We ran transition-state theory on r2SCAN+rVV10 on the reaction Mo(NtBu)2(NMe2)* + H2 → MoH(NtBu)2* + HNMe2 on amorphous SiO₂ at a coverage of 4.1 OH/nm² after conversion of one O-H* site to O-Mo(NᵗBu)₂(NMe₂)* by Mo(NᵗBu)₂(NMe₂)₂ with release of HNMe₂ (surface cell area 1.45 nm², p = 10 Pa) (remark: not checked against measurements; one patch of a glass that a learned potential made; the slab has a lower form) and found that its log10 of the net rate per site in s⁻¹, ignoring competing reactions (150 °C) is -11.7, its log10 of the net rate per site in s⁻¹, ignoring competing reactions (250 °C) is -9.0, its log10 of the net rate per site in s⁻¹, ignoring competing reactions (350 °C) is -7.1 and its log10 of the net rate per site in s⁻¹, ignoring competing reactions (450 °C) is -5.7.